Simulation summary

1. Fe5RuBe4Si6 in I4/mmm, (100) surface, no spin: r²SCAN work function 4.75 eV
2. Be₂ScSbO₆ in R3̄: HSE calculated least direct gap 5.91 eV
3. cubic K₂Sn₂O₃: r2SCAN+rVV10 formation energy -1.64 eV/atom
4. Ag₄Cd₄Ga₃AlTe₆Se₆ in P2: Meep, on r2SCAN with the gap of HSE06 wire-grid extinction ratio at 248 nm 56.8 dB, wire-grid transmittance at 248 nm 41 %
5. Pt₄ZnSi₃ in R3: GGA-PBEsol magnetic moment 0.00 μB/atom
6. CaMgP₂Se₆ in R3: Boltzmann equation in r2SCAN+rVV10 share of the lattice thermal conductivity that is tunnelling between modes at 300 K by the Boltzmann equation in r2SCAN 3.00 %, ratio of the lattice thermal conductivity in r2SCAN with dispersion forces at 300 K in the best direction to that in the worst 4.8, lattice thermal conductivity in its worst direction at 300 K by the Boltzmann equation in r2SCAN 0.89 W/(m K), mean width of the phonons, as a share of their frequency, in r2SCAN with dispersion forces at 300 K 1.7 %, mean lattice thermal conductivity at 300 K by the Boltzmann equation in r2SCAN 3.16 W/(m K)
7. YZr₂N₃ in I4/mmm: isotropic Eliashberg theory in PBEsol superconducting temperature by isotropic Eliashberg theory 5.0 K
8. (105)-oriented LiThSb₂ surface in I4/mmm: r2SCAN+rVV10 work function 3.63 eV